First-principles data

K<sub>2</sub>SrGeCl<sub>6</sub> in R3, #146 by PBEsol => isotropic shear modulus μ (Hill approximation) 8.47 GPa, isotropic Young's modulus in the Voigt–Reuss–Hill (VRH) scheme 22.83 GPa, elastic stiffness constant C<sub>11</sub> 40.37 GPa, elastic stiffness constant C<sub>12</sub> 23.88 GPa, elastic stiffness constant C<sub>13</sub> 19.64 GPa
NbWSeTe<sub>3</sub> in P3m1, #156 by rVV10 => isotropic shear modulus μ (Hill approximation) 23.40 GPa, isotropic Young's modulus in the Voigt–Reuss–Hill (VRH) scheme 58.85 GPa, elastic stiffness constant C<sub>11</sub> 115.1 GPa, elastic stiffness constant C<sub>12</sub> 29.97 GPa, elastic stiffness constant C<sub>13</sub> 15.25 GPa, elastic stiffness constant C<sub>33</sub> 49.03 GPa
AgCdInSe<sub>3</sub> in Cm, #8 by PET-OMat-S (machine-learned potential) => isotropic shear modulus μ (Hill approximation) 13.85 GPa, isotropic Young's modulus in the Voigt–Reuss–Hill (VRH) scheme 37.59 GPa, ν<sub>H</sub> 0.357, speed of sound (longitudinal, polycrystalline) 3.395 km s⁻¹, shear sound speed (polycrystalline) 1.603 km s⁻¹, θ<sub>D</sub>^el 174.1 K
orthorhombic Zn₃SSeTe in #44 by PET-OMat-S (machine-learned potential) => isotropic shear modulus μ (Hill approximation) 26.13 GPa, isotropic Young's modulus in the Voigt–Reuss–Hill (VRH) scheme 67.52 GPa, ν<sub>H</sub> 0.292, speed of sound (longitudinal, polycrystalline) 4.240 km s⁻¹, shear sound speed (polycrystalline) 2.298 km s⁻¹, θ<sub>D</sub>^el 263.5 K
Ag2Pd3Zn in P4/mmm by SevenNet-0 (machine-learned potential) => isotropic shear modulus μ (Hill approximation) 28.07 GPa, isotropic Young's modulus in the Voigt–Reuss–Hill (VRH) scheme 78.48 GPa, elastic stiffness constant C<sub>11</sub> 158.2 GPa, elastic stiffness constant C<sub>12</sub> 100.3 GPa, elastic stiffness constant C<sub>13</sub> 123.8 GPa, elastic stiffness constant C<sub>33</sub> 144.2 GPa
WMoRu2 in P4/mmm by PET-OMAD-S (machine-learned potential) => isotropic shear modulus μ (Hill approximation) 106.0 GPa, isotropic Young's modulus in the Voigt–Reuss–Hill (VRH) scheme 284.6 GPa, elastic stiffness constant C<sub>11</sub> 498.0 GPa, elastic stiffness constant C<sub>12</sub> 142.7 GPa, elastic stiffness constant C<sub>13</sub> 257.8 GPa, elastic stiffness constant C<sub>33</sub> 401.6 GPa
Ti<sub>2</sub>ZnGa<sub>5</sub> in Cmmm, #65 by PET-MAD-S 1.6 (machine-learned potential) => isotropic shear modulus μ (Hill approximation) 66.80 GPa, isotropic Young's modulus in the Voigt–Reuss–Hill (VRH) scheme 162.8 GPa, ν<sub>H</sub> 0.219, speed of sound (longitudinal, polycrystalline) 5.192 km s⁻¹, shear sound speed (polycrystalline) 3.115 km s⁻¹, θ<sub>D</sub>^el 412.6 K
Y<sub>2</sub>VBiO<sub>8</sub> in I-4m2, #119 by PET-OMAD-S (machine-learned potential) => isotropic shear modulus μ (Hill approximation) 41.57 GPa, isotropic Young's modulus in the Voigt–Reuss–Hill (VRH) scheme 112.0 GPa, elastic stiffness constant C<sub>11</sub> 201.8 GPa, elastic stiffness constant C<sub>12</sub> 59.88 GPa, elastic stiffness constant C<sub>13</sub> 81.48 GPa, elastic stiffness constant C<sub>33</sub> 266.9 GPa
Cs<sub>2</sub>PdH<sub>6</sub> in Fm-3m, #225 by PBEsol => isotropic shear modulus μ (Hill approximation) 5.52 GPa, isotropic Young's modulus in the Voigt–Reuss–Hill (VRH) scheme 14.56 GPa, elastic stiffness constant C<sub>11</sub> 20.68 GPa, elastic stiffness constant C<sub>12</sub> 9.70 GPa, elastic stiffness constant C<sub>44</sub> 5.55 GPa
tetragonal K₄OBrI in #107 by PBEsol => isotropic shear modulus μ (Hill approximation) 7.94 GPa, isotropic Young's modulus in the Voigt–Reuss–Hill (VRH) scheme 20.40 GPa, elastic stiffness constant C<sub>11</sub> 34.96 GPa, elastic stiffness constant C<sub>12</sub> 5.95 GPa, elastic stiffness constant C<sub>13</sub> 7.43 GPa
CdMg2ZnSeTe3 in Amm2 by PET-MAD-S 1.6 (machine-learned potential) => isotropic shear modulus μ (Hill approximation) 16.33 GPa, isotropic Young's modulus in the Voigt–Reuss–Hill (VRH) scheme 43.14 GPa, ν<sub>H</sub> 0.321, speed of sound (longitudinal, polycrystalline) 3.662 km s⁻¹, shear sound speed (polycrystalline) 1.881 km s⁻¹, θ<sub>D</sub>^el 199.8 K
CoBiS in Pmn21 by HSE06 => isotropic shear modulus μ (Hill approximation) 75.22 GPa, isotropic Young's modulus in the Voigt–Reuss–Hill (VRH) scheme 182.2 GPa, ν<sub>H</sub> 0.211, speed of sound (longitudinal, polycrystalline) 4.729 km s⁻¹, shear sound speed (polycrystalline) 2.862 km s⁻¹, θ<sub>D</sub>^el 358.8 K
LaGdLu<sub>2</sub>Co<sub>4</sub>Si<sub>4</sub> in Imm2, #44 by MACE-MPA-0 (machine-learned potential) => isotropic shear modulus μ (Hill approximation) 47.14 GPa, isotropic Young's modulus in the Voigt–Reuss–Hill (VRH) scheme 120.8 GPa, highest Γ-point phonon frequency of the simulation cell 331.4 cm⁻¹, LaLuCo<sub>2</sub>Si<sub>2</sub>–GdLuCo<sub>2</sub>Si<sub>2</sub> mixing energy (Imma endmembers as reference) 5.438 meV/atom, ν<sub>H</sub> 0.281, speed of sound (longitudinal, polycrystalline) 4.472 km s⁻¹
Ru<sub>2</sub>CuAl in Pmmm, #47 by MACE-MPA-0 (machine-learned potential) => isotropic shear modulus μ (Hill approximation) 95.04 GPa, isotropic Young's modulus in the Voigt–Reuss–Hill (VRH) scheme 248.1 GPa, ν<sub>H</sub> 0.305, speed of sound (longitudinal, polycrystalline) 6.088 km s⁻¹, shear sound speed (polycrystalline) 3.223 km s⁻¹, θ<sub>D</sub>^el 452.9 K
La<sub>2</sub>Zn<sub>2</sub>AsSbO<sub>2</sub> in P4mm, #99 by PBEsol => isotropic shear modulus μ (Hill approximation) 31.27 GPa, isotropic Young's modulus in the Voigt–Reuss–Hill (VRH) scheme 81.78 GPa, elastic stiffness constant C<sub>11</sub> 155.0 GPa, elastic stiffness constant C<sub>12</sub> 42.70 GPa, elastic stiffness constant C<sub>13</sub> 44.77 GPa, elastic stiffness constant C<sub>33</sub> 86.26 GPa
NiAgCu2 in P4mm by EAM (force field) => isotropic shear modulus μ (Hill approximation) 29.15 GPa, isotropic Young's modulus in the Voigt–Reuss–Hill (VRH) scheme 80.53 GPa, elastic stiffness constant C<sub>11</sub> 150.2 GPa, elastic stiffness constant C<sub>12</sub> 71.75 GPa, elastic stiffness constant C<sub>13</sub> 111.9 GPa, elastic stiffness constant C<sub>33</sub> 143.1 GPa
HfZr<sub>3</sub>V<sub>4</sub>Sn<sub>4</sub> in Amm2, #38 by SevenNet-0 (machine-learned potential) (remark: doubtful: it relaxed to a cell whose proportions differ from the given one's by over 8%) => isotropic shear modulus μ (Hill approximation) 23.59 GPa, isotropic Young's modulus in the Voigt–Reuss–Hill (VRH) scheme 64.71 GPa, highest Γ-point phonon frequency of the simulation cell 240.1 cm⁻¹, HfVSn–ZrVSn mixing energy (I4/mmm endmembers as reference) -0.089 meV/atom, ν<sub>H</sub> 0.372, speed of sound (longitudinal, polycrystalline) 3.885 km s⁻¹
TaAu in Cmcm, #63 by PET-OMat-S (machine-learned potential) => isotropic shear modulus μ (Hill approximation) 45.99 GPa, isotropic Young's modulus in the Voigt–Reuss–Hill (VRH) scheme 127.5 GPa, ν<sub>H</sub> 0.386, speed of sound (longitudinal, polycrystalline) 3.739 km s⁻¹, shear sound speed (polycrystalline) 1.609 km s⁻¹, θ<sub>D</sub>^el 207.8 K
ZnMg<sub>4</sub>Se<sub>2</sub>Te<sub>3</sub> in I-4m2, #119 by MACE-MPA-0 (machine-learned potential) => isotropic shear modulus μ (Hill approximation) 15.97 GPa, isotropic Young's modulus in the Voigt–Reuss–Hill (VRH) scheme 42.53 GPa, elastic stiffness constant C<sub>11</sub> 68.11 GPa, elastic stiffness constant C<sub>12</sub> 22.39 GPa, elastic stiffness constant C<sub>13</sub> 35.43 GPa, elastic stiffness constant C<sub>33</sub> 55.51 GPa
SrMg<sub>5</sub>P<sub>4</sub> in P-3m1, #164 by PET-OMat-S+D3(BJ) (machine-learned potential) => isotropic shear modulus μ (Hill approximation) 36.16 GPa, isotropic Young's modulus in the Voigt–Reuss–Hill (VRH) scheme 91.00 GPa, elastic stiffness constant C<sub>11</sub> 113.7 GPa, elastic stiffness constant C<sub>12</sub> 51.08 GPa, elastic stiffness constant C<sub>13</sub> 33.57 GPa, elastic stiffness constant C<sub>33</sub> 103.9 GPa
MgAl<sub>8</sub> in I4/mmm, #139 by PET-OMat-S (machine-learned potential) => isotropic shear modulus μ (Hill approximation) 21.79 GPa, isotropic Young's modulus in the Voigt–Reuss–Hill (VRH) scheme 59.26 GPa, elastic stiffness constant C<sub>11</sub> 100.3 GPa, elastic stiffness constant C<sub>12</sub> 57.43 GPa, elastic stiffness constant C<sub>13</sub> 54.83 GPa, elastic stiffness constant C<sub>33</sub> 98.72 GPa
MgAgI<sub>3</sub> in R-3, #148 by PET-MAD-S 1.6 (machine-learned potential) => isotropic shear modulus μ (Hill approximation) 6.25 GPa, isotropic Young's modulus in the Voigt–Reuss–Hill (VRH) scheme 16.37 GPa, elastic stiffness constant C<sub>11</sub> 42.88 GPa, elastic stiffness constant C<sub>12</sub> 20.37 GPa, elastic stiffness constant C<sub>13</sub> 4.83 GPa, elastic stiffness constant C<sub>33</sub> 12.78 GPa
lithium nickel dioxide in P2<sub>1</sub>/c, #14 by PET-OMat-S (machine-learned potential) => isotropic shear modulus μ (Hill approximation) 73.82 GPa, isotropic Young's modulus in the Voigt–Reuss–Hill (VRH) scheme 182.5 GPa, highest Γ-point phonon frequency of the simulation cell 563.7 cm⁻¹, ν<sub>H</sub> 0.236, speed of sound (longitudinal, polycrystalline) 6.731 km s⁻¹, shear sound speed (polycrystalline) 3.956 km s⁻¹
LiCdPO<sub>4</sub> in I-4, #82 by MACE-MPA-0+D3(BJ) (machine-learned potential) => isotropic shear modulus μ (Hill approximation) 20.63 GPa, isotropic Young's modulus in the Voigt–Reuss–Hill (VRH) scheme 55.74 GPa, elastic stiffness constant C<sub>11</sub> 91.21 GPa, elastic stiffness constant C<sub>12</sub> 49.24 GPa, elastic stiffness constant C<sub>13</sub> 53.23 GPa, elastic stiffness constant C<sub>33</sub> 69.96 GPa
Ag<sub>2</sub>CdGeSe<sub>2</sub>Te<sub>2</sub> in Fmm2, #42 by PET-MAD-S 1.6 (machine-learned potential) => isotropic shear modulus μ (Hill approximation) 13.68 GPa, isotropic Young's modulus in the Voigt–Reuss–Hill (VRH) scheme 37.34 GPa, ν<sub>H</sub> 0.365, speed of sound (longitudinal, polycrystalline) 3.340 km s⁻¹, shear sound speed (polycrystalline) 1.540 km s⁻¹, θ<sub>D</sub>^el 167.6 K
Li<sub>4</sub>MgN<sub>2</sub> in R-3m, #166 by PET-OMat-S (machine-learned potential) => isotropic shear modulus μ (Hill approximation) 34.93 GPa, isotropic Young's modulus in the Voigt–Reuss–Hill (VRH) scheme 88.16 GPa, elastic stiffness constant C<sub>11</sub> 113.5 GPa, elastic stiffness constant C<sub>12</sub> 28.74 GPa, elastic stiffness constant C<sub>13</sub> 21.95 GPa, elastic stiffness constant C<sub>33</sub> 196.4 GPa
SrYZn in I4/mmm, #139 by PET-OMAD-S (machine-learned potential) => isotropic shear modulus μ (Hill approximation) 14.33 GPa, isotropic Young's modulus in the Voigt–Reuss–Hill (VRH) scheme 37.15 GPa, elastic stiffness constant C<sub>11</sub> 46.84 GPa, elastic stiffness constant C<sub>12</sub> 22.36 GPa, elastic stiffness constant C<sub>13</sub> 20.95 GPa, elastic stiffness constant C<sub>33</sub> 51.33 GPa
Ti2Zr2N3 in C2/m by MACE-MPA-0 (machine-learned potential) => isotropic shear modulus μ (Hill approximation) 99.06 GPa, isotropic Young's modulus in the Voigt–Reuss–Hill (VRH) scheme 255.6 GPa, ν<sub>H</sub> 0.290, speed of sound (longitudinal, polycrystalline) 7.358 km s⁻¹, shear sound speed (polycrystalline) 4.000 km s⁻¹, θ<sub>D</sub>^el 576.1 K
NaCd2AlS4 in I-42m by PET-OMat-S+D3(BJ) (machine-learned potential) => isotropic shear modulus μ (Hill approximation) 13.35 GPa, isotropic Young's modulus in the Voigt–Reuss–Hill (VRH) scheme 36.68 GPa, elastic stiffness constant C<sub>11</sub> 76.63 GPa, elastic stiffness constant C<sub>12</sub> 46.38 GPa, elastic stiffness constant C<sub>13</sub> 45.95 GPa, elastic stiffness constant C<sub>33</sub> 44.47 GPa
ordered Hg<sub>0.5</sub>Zn<sub>0.5</sub>S in P3m1, #156 by Stillinger-Weber (force field) => isotropic shear modulus μ (Hill approximation) 27.94 GPa, isotropic Young's modulus in the Voigt–Reuss–Hill (VRH) scheme 75.59 GPa, elastic stiffness constant C<sub>11</sub> 129.5 GPa, elastic stiffness constant C<sub>12</sub> 66.84 GPa, elastic stiffness constant C<sub>13</sub> 62.55 GPa, elastic stiffness constant C<sub>33</sub> 127.8 GPa
AgCu<sub>8</sub> in I4/mmm, #139 by PET-OMAD-S (machine-learned potential) => isotropic shear modulus μ (Hill approximation) 47.65 GPa, isotropic Young's modulus in the Voigt–Reuss–Hill (VRH) scheme 129.0 GPa, elastic stiffness constant C<sub>11</sub> 219.4 GPa, elastic stiffness constant C<sub>12</sub> 88.55 GPa, elastic stiffness constant C<sub>13</sub> 135.8 GPa, elastic stiffness constant C<sub>33</sub> 164.4 GPa
Mg2Hf2GeO8 in C2 by MACE-MPA-0+D3(BJ) (machine-learned potential) => isotropic shear modulus μ (Hill approximation) 53.17 GPa, isotropic Young's modulus in the Voigt–Reuss–Hill (VRH) scheme 139.9 GPa, ν<sub>H</sub> 0.316, speed of sound (longitudinal, polycrystalline) 5.512 km s⁻¹, shear sound speed (polycrystalline) 2.861 km s⁻¹, θ<sub>D</sub>^el 417.3 K